Simulation summary

Compound & Case & Functional & Remark & Result \\
\hline
InAlP2 (P-4m2) with O on 3.12% of the P sites (6.8×10²⁰ cm⁻³) & ordered alloy, periodic array of neutral dopants, at the undoped r2SCAN lattice, site symmetry mm2 & DFT-r2SCAN & not checked against measurements & ⟨d$_{NN}$⟩ around O 2.333 Å; shortest distance from O to an atom in its first coordination shell 1.796 Å; longest first-neighbour distance around the oxygen atom 2.870 Å; shift of O away from its nominal lattice site 0.66 Å; net magnetisation per impurity atom 1 μB; avg. NN bond length of the replaced host atom (undoped) 2.463 Å \\
InSb (F-43m) with O on 1.56% of the Sb sites (2.3×10²⁰ cm⁻³) & periodic array of neutral dopants, at the undoped r2SCAN+rVV10 lattice, site symmetry -43m & DFT-r2SCAN & not checked against measurements & ⟨d$_{NN}$⟩ around O 2.342 Å; shift of O away from its nominal lattice site 0.00 Å; avg. NN bond length of the replaced host atom (undoped) 2.824 Å \\